r²SCAN+rVV10 gives RuSn6Bi2 (space group P-62m) a reflectance trough wavelength of 500 nm and a R at the reflectance dip of 64 %.
r2SCAN predicts that La3Rh4Ge4 (space group I-43m, cubic) has a CIELAB lightness L* of 75, an a* (CIELAB colour) of -2, a CIELAB b* of 0.00 and a C* of 2.
r²SCAN+U+rVV10 gives CdMnBr4 (space group R-3m, rhombohedral) a formation energy from the elements of -1.15 eV per atom.
r2SCAN predicts that K4Ge2O[B4O8(OH)]2 (space group C2/c) has an average Bader volume per K atom of 20.1 Å^3, an average Bader volume per Ge atom of 7.7 Å^3, an average Bader volume per H atom of 1.7 Å^3, an average Bader volume per B atom of 1.4 Å^3 and an average Bader volume per O atom of 15.7 Å^3.
r2SCAN predicts that Y3ScAg2 (space group P4/mmm, tetragonal) has an yttrium 4d density of states at the Fermi energy per eV per yttrium atom of 0.91, a scandium 3d density of states at the Fermi energy per eV per scandium atom of 0.88 and a silver 4d density of states at the Fermi energy per eV per silver atom of 0.051.
r2SCAN predicts that Rb2NpO4 (space group I4/mmm) has an electron effective mass for density of states calculations of 7.6 m_e, a 300 K effective density of conduction-band states NC of 5.2e+20 per cm³, a ΔE to next CB (same spin) of 0.00 eV, a hole density-of-states effective mass of 41 m_e, a valence band effective density of states Nv at room temperature of 6.7e+21 per cm³ and a ΔE to next VB (same spin) of 0.41 eV.
r2SCAN predicts that BaY5Zn6 (space group Cmmm) has an interband contribution to ε2 at 3 eV of 13 and an interband contribution to ε2 at 5 eV of 4.6.
r2SCAN gives MgAg2In (space group P6_3/mmc, hexagonal) a nearest-neighbour Ag–Ag distance of 2.76 Å, a shortest Ag–In bond length of 2.80 Å and a shortest Mg–Ag bond length of 2.89 Å.